Simulation summary

According to optB88-vdW//rev-vdW-DF2, Mo(PhEt)2 adsorbed on Mo(110) precovered with 9.1 H per nm² (1.75 nm² cell, PhEt: ethylbenzene) (remark: the same calculation in rev-vdW-DF2 missed its lab check on clean surfaces) has an adsorption energy penalty vs. the clean surface (positive = weaker binding) of 0.25 eV. At the r²SCAN level, an O atom (bonded to 1 In and 3 Zn; 2.76 Å from the defect) at interstitial H (charge -1; as H on metal; nearest metals In at 1.8 Å, Zn at 2.5 Å, Zn at 2.6 Å, Zn at 2.7 Å and Zn at 3.2 Å) in amorphous In-Zn-O with In:Zn = 1:3 (remark: such values missed their lab check; a learned potential made the glass; usually not the lowest form at this charge) shows a ¹⁷O NMR quadrupolar coupling parameter C_Q of 1.50 MHz and an EFG asymmetry parameter η of 0.50.